DFT results

Co<sub>3</sub>Ni<sub>7</sub> in C2/m by r2SCAN meta-GGA -> average atomic basin volume of cobalt from Bader analysis 10.3 Å3, average atomic basin volume of nickel from Bader analysis 10.7 Å3
Ag<sub>2</sub>SnF<sub>7</sub> in C2/c by r2SCAN meta-GGA -> average atomic basin volume of silver from Bader analysis 17.1 Å3, average atomic basin volume of tin from Bader analysis 9.4 Å3, average atomic basin volume of fluorine from Bader analysis 13.0 Å3